Simulation summary

Within optB88-vdW, YScIn2N4 [Cm] (shear strain of +4.5% between the [001] and [010] directions) is found to have a conduction-band effective mass of 0.13 mₑ.

Within PBE, H2ZrTeO6 [R-3] is found to have a conduction-band effective mass of 1.11 mₑ.